Computed values

CoTlCsCl6 in C2 by DFT-HSE06 => computed energy gap 3.40 eV
GaAu2Mg3 in P4/mmm by DFT-r2SCAN => plasma energy ħω_p 8.16 eV, rms band velocity at the Fermi level 12.8 ×10⁵ m/s, interconnect figure of merit ρλ 9.84 ×10⁻¹⁶ Ω m², plasma frequency along the direction where it is lowest 7.97 eV, ωp,max 8.25 eV, ρ × λ (best axis) 9.66 ×10⁻¹⁶ Ω m²
MoTi7N8 in Fm-3m by DFT-r2SCAN => real permittivity ε′ at 633 nm -13, imaginary part of the dielectric function at 633 nm 5.0
CuIrGe4 in I4/mcm by DFT-r2SCAN => real permittivity ε′ at 633 nm 10, imaginary part of the dielectric function at 633 nm 33
CuSrSbS3 in P2_1/m by DFT-r2SCAN => Sr-site Vzz 1.92 ×10²¹ V/m², asymmetry parameter η of the Sr EFG tensor 0.92, magnitude of CQ(Sr) 14.1 MHz, max. NQR freq. (Sr) 2.19 MHz, Cu-site Vzz 1.55 ×10²¹ V/m², asymmetry parameter η of the Cu EFG tensor 0.52
Rb3Tl3CoF8 in R-3m by DFT-HSE06 => computed minimum direct band gap 3.75 eV, computed fundamental gap including spin–orbit effects 3.54 eV
HfZnBa2Se5 in Cmc2_1 by r2SCAN+SOC => VB split-off energy 0.32 eV, VB spin splitting 0.00 meV, valence-band spin-splitting strength αv 0.09 eV Å, spin splitting of the conduction band 0.00 meV
Sn3AlSr2 in Cm by DFT-r2SCAN => wavelength of the dip in reflectivity 610 nm, reflectance at the local minimum of the reflection spectrum 52 %
Ni2La2SbP in P-6m2 by DFT-r2SCAN (remark: metallic, and in good metals electrons carry most of the heat) => Pugh's ductility index (B/G) 2.41, P-wave velocity VP 4.64 km s⁻¹, sound velocity vT (shear mode) 2.40 km s⁻¹, average speed of sound 2.69 km s⁻¹, θD 287 K, glass limit of κ_lat 0.68 W/m·K
Fe5Mn2Cr in I4/mmm by DFT-r2SCAN => CIELAB lightness L* 79, CIELAB a* 4, b* (CIELAB color) 3, C* (CIELAB color) 5
ilmenite-type MnGeO3 in R-3 by r2SCAN+U => Mn-site Vzz 1.52 ×10²¹ V/m², asymmetry parameter η of the Mn EFG tensor 0.00, magnitude of CQ(Mn) 12.1 MHz, max. NQR freq. (Mn) 3.64 MHz, Ge-site Vzz 1.55 ×10²¹ V/m², asymmetry parameter η of the Ge EFG tensor 0.00
W11V5 in P4/mmm by DFT-r2SCAN => unscreened Drude ħω_p 6.65 eV, lowest plasmon energy 15.76 eV, −Re(ε)/Im(ε) at a wavelength of 633 nm 0.05, solar-weighted absorptance of an optically thick sample 37 %, luminous transmittance T_lum for a 10 nm thin film 19 %, hyperbolic window width 0.00 eV
Mg3K2S4 in P2/c by DFT-HSE06 => computed energy gap 4.21 eV
Ir2MgSi2 in I4/mmm by DFT-r2SCAN => plasma energy ħω_p 5.74 eV, rms band velocity at the Fermi level 7.46 ×10⁵ m/s, interconnect figure of merit ρλ 11.7 ×10⁻¹⁶ Ω m², plasma frequency along the direction where it is lowest 3.50 eV, ωp,max 6.58 eV, ρ × λ (best axis) 9.04 ×10⁻¹⁶ Ω m²
Rh4Sc2GeSi in Amm2 by DFT-r2SCAN => elastic modulus c44 86.7 GPa, elastic modulus c55 72.6 GPa, elastic modulus c66 72.2 GPa
Zn9Rh2La3 in Immm by DFT-r2SCAN => hyperbolic window width 0.00 eV, mean ε2 over 800–2500 nm (interband only, no Drude term) 52
NaHgCdF6 in Pc by DFT-r2SCAN => E_form -2.05 eV atom⁻¹
Cs2N2S in C2/c by r2SCAN+rVV10 => electron effective mass along the b axis 1.2 m_e, electron mass 8° off the [101] direction 1.3 m_e, electron mass 8° off the [10−1] direction 2.1 m_e
W2VTa in Fm-3m by DFT-r2SCAN => DOS at EF with SOC 0.81 per eV per atom, binding energy per atom relative to free atoms (SOC included) 6.87 eV atom⁻¹
Al4CuSc5 in P4/mmm by DFT-r2SCAN => bulk modulus B 82 GPa
HfLi2Cs2Se4 in C222 by DFT-HSE06 => computed minimum direct band gap 3.74 eV, computed fundamental gap including spin–orbit effects 3.39 eV, computed direct band gap with SOC 3.72 eV
Ga2Ir4MnCr in P4/mmm by DFT-r2SCAN => total magnetic moment per atom 0.75 Bohr magnetons per atom
K2HgPt(CN)6·2H2O in P21/c by r2SCAN+rVV10 => electron DOS effective mass 1.7 m_e, effective density of states for electrons at T = 300 K 5.6e+19 cm^-3, energy separation between the two lowest conduction bands 0.34 eV, hole effective mass 1.2 m_e, density-of-states mass md* for holes 2.7 m_e, effective density of states for holes at T = 300 K 1.1e+20 cm^-3
Cu3GeCl2F6 in C2/m by DFT-r2SCAN => total magnetic moment per atom 0.08 Bohr magnetons per atom